A Bi-for-S substitution (site 1 of 2) in SrCa5S6 [C2/m, monoclinic] (1/18 substitution) was studied in SCAN+rVV10 (remark: doubtful: the run may have ended in a false, metastable or unconverged electronic or spin state), where its theoretical widest gap near the Fermi level equals 1.532 eV and its theoretical gap between filled and empty levels equals 0.000 eV.
CaGeO3 wollastonite was studied in DFT (PBEsol), where its theoretical widest gap near the Fermi level equals 3.546 eV and its theoretical gap between filled and empty levels equals 3.546 eV.
A neutral Se vacancy defect (site 3 of 3) in WMo3Se6Te2 [P-6m2, hexagonal] (simulation box of 36 atoms) was studied in DD-RSH-CAM, where its theoretical widest gap near the Fermi level equals 0.529 eV and its theoretical gap between filled and empty levels equals 0.529 eV.
Within B1WC, Zn substituting for Cu in Cs4Cu2SbBi [Amm2] (12.5% Zn) is found to have a theoretical widest gap near the Fermi level of 0.756 eV, a theoretical gap between filled and empty levels of 0.569 eV, a net spin moment of the cell of 1 μB and a largest spin moment on one atom of 0.078 μB.
A neutral Ba-on-Sr antisite in BaSrBiAt [R3m] (28-atom cell) was studied in DSH, where its theoretical widest gap near the Fermi level equals 1.837 eV and its theoretical gap between filled and empty levels equals 1.837 eV.
HfSn2GeO8 [Immm, orthorhombic] was studied in DSH, where its theoretical widest gap near the Fermi level equals 4.344 eV and its theoretical gap between filled and empty levels equals 4.344 eV.
GaAlBP3 [Cm, monoclinic] was studied in HSE06 hybrid DFT, where its theoretical widest gap near the Fermi level equals 1.553 eV and its theoretical gap between filled and empty levels equals 1.553 eV.
Within HSE06 hybrid DFT, Li5GaS4 [P21/m, monoclinic] is found to have a theoretical widest gap near the Fermi level of 3.931 eV and a theoretical gap between filled and empty levels of 3.931 eV.